Simulation summary

crystal & space group & system & theory & remark & result \\
\hline
a-In-Zn-O (cation ratio In:Zn = 5:1) & - & In atom (bonded to 5 O; 2.82 Å from the defect) at an O vacancy (charge +2; the missing O was bonded to 4 In; nearest metals In at 2.1 Å, In at 2.2 Å, In at 2.4 Å, In at 2.8 Å and In at 3.6 Å) & DFT (r2SCAN) & such values missed their lab check, which had only other elements; a learned potential made the glass; the sign means little, as η is near 1 & ¹¹⁵In quadrupole coupling C_Q (eQV_zz/h) -83 MHz; quadrupolar asymmetry parameter η_Q 0.98 \\
amorphous SiO2 with 4.1 OH/nm² & - & methoxo(methyl)bis(methylcyclopentadienyl)hafnium adsorbed on a full inhibitor layer of butylphosphonic acid (bound by BuPO3H2 + OH* → PC4H10O3* + H2O; 3.4 per nm²), cell footprint 1.45 nm² & transition-state theory on r2SCAN+rVV10 & not checked against measurements; one patch of a glass that a learned potential made; the slab has a lower form; with estimated vibrations & Arrhenius activation energy of molecular desorption at 250 °C 0.78 eV; log10(ν_des / s⁻¹) for desorption of the intact molecule at 250 °C 18.8; common logarithm of k_des in s⁻¹ for the molecularly adsorbed species leaving intact at 150 °C 9.4; common logarithm of k_des in s⁻¹ for the molecularly adsorbed species leaving intact at 250 °C 11.2; common logarithm of k_des in s⁻¹ for the molecularly adsorbed species leaving intact at 350 °C 12.4 \\
Cl-doped Σ3 (112)[1-10] symmetric tilt grain boundary of fcc Cu & - & areal solute density 1/0.63 nm⁻² & DFT (PBEsol) & the same calculation in r2SCAN missed its lab check & impurity segregation energy from substitutional solution in bulk copper, energetically most favourable site (negative if bound) -0.52 eV \\
gas-phase dissociative ionization e⁻ + InHMe2 → InMe2⁺ + H + 2 e⁻ & - & - & r2SCAN-D4//ωB97X-D3(BJ) & not checked against measurements & thermochemical threshold at 0 K 8.78 eV \\
rhodium silicide (Rh2Si) & No. 62 & (102) face, outer planes as cut: Rh/Rh/Rh/Rh at depths of 0.0/0.5/0.9/1.1 Å, axes: 5.5 × 3.9 × 7.4 Å & rev-vdW-DF2 & not checked against measurements & specific surface energy (at mid-range chemical potentials) 3.14 J/m^2; specific surface energy (Si-poor limit) 2.85 J/m^2; specific surface energy (Si-rich limit) 3.43 J/m^2 \\
O vacancy near the interfaces of HfO2 over SiO2 on Si(001) & - & 1.3 Å from the lower Si(001) interface (interface 4) into the amorphous SiO2, bonded to 2 Si atoms & TASK & one site in one model; the same calculation in HSE06 missed its lab check & effective correlation energy U (negative for negative-U behavior), charge state +1 -1.21 eV \\
surface step N(CH3)2* + O* → CH3NCH2* + OH* on the (110) face of tungsten & - & - & harmonic transition-state theory on optB88-vdW//rev-vdW-DF2 & the same calculation in rev-vdW-DF2 missed its lab check on barriers & common logarithm of the rate constant of the forward reaction in s⁻¹ per site, at 200 °C and unit coverages -1.3; common logarithm of the rate constant of the forward reaction in s⁻¹ per site, at 300 °C and unit coverages 1.1; common logarithm of the rate constant of the forward reaction in s⁻¹ per site, at 400 °C and unit coverages 2.8; 300 °C reverse rate constant per site at unit coverages, log10(k/s⁻¹) 5.1 \\
InGaZnO4 in the amorphous phase & - & Ga atom (bonded to 4 O; 3.93 Å from the defect) at an O vacancy holding one H (charge -1; as H on metal; the missing O was bonded to 2 Ga and 2 Zn; nearest metals Zn at 2.0 Å, Ga at 2.0 Å, Zn at 2.0 Å, Ga at 2.4 Å and Zn at 3.3 Å) & DFT (r2SCAN) & such values missed their lab check; a learned potential made the glass; metals trap two of the electrons, and in HSE06 such forms are almost never as stable as charge +1; the sign means little, as η is near 1 & gallium-71 quadrupolar coupling C_Q 13.7 MHz; quadrupolar asymmetry parameter η_Q 0.90 \\
bare NiAl(110) & - & surface Al atom (bonded to 6 Ni and 4 Al, and to F of the adsorbate; 0.1 Å above the adsorbate-free surface's top heavy atom; Al-Ni 2.46 to 2.62 Å, Al-Al 2.88 to 3.01 Å, Al-adsorbate F 1.70 Å; one of 2 alike) beside reacted SF6 (split into F3S (on Ni) and 3 × F (on Al)), coverage 1.08 per nm² & PBEsol ΔSCF on r2SCAN+rVV10 geometries & its lab check passed, but had no case like this; its calibration, in a metal, may not carry over; other products may be lower & Al 2p3/2 binding energy (referenced to the Fermi level, calibrated to one measured line) 72.76 eV \\
clean TiN(100) vs. a-SiO2 with 4.1 OH/nm² & - & initial uptake of HfCl4 after the inhibitor acetylacetone (enol) (100 Pa; a layer with a one-molecule gap in each cell wherever it stays), gas-phase precursor at a pressure of 10 Pa & transition-state theory on rev-vdW-DF2//r2SCAN+rVV10 (no better than guessing on published processes) & this method missed its lab check on sticking probabilities; first steps on ideal surfaces, not a film's selectivity; one patch of a glass that a learned potential made; the slab has a lower form; this approach missed its lab check on selectivity; uptake on TiN(100) is rough & log₁₀ of the uptake selectivity ratio, TiN(100) over SiO2, at 150 °C 0.1; log₁₀ of the uptake selectivity ratio, TiN(100) over SiO2, at 250 °C 0.4; log₁₀ of the uptake selectivity ratio, TiN(100) over SiO2, at 350 °C 0.8 \\
amorphous InGaZnO_x (In/Ga/Zn molar ratio 2/2/1) & - & O atom (bonded to 2 Ga and 1 Zn; 2.80 Å from the defect) at interstitial H (charge -1; as H on metal; nearest metals Zn at 1.6 Å, In at 1.9 Å, In at 3.0 Å, Zn at 3.3 Å and Zn at 3.3 Å) & LAK on r2SCAN geometries & such values missed their lab check; a learned potential made the glass; usually not the lowest form at this charge; includes a lasting rearrangement of the glass & ¹⁷O quadrupolar coupling constant C_Q -4.64 MHz \\
gaseous FeCp(SiH3)(CO)⁻ & - & doublet, anion of: carbonyl(cyclopentadienyl)(silyl)iron & ωB97X-D3(BJ) & - & vibrational zero-point energy 3.178 eV \\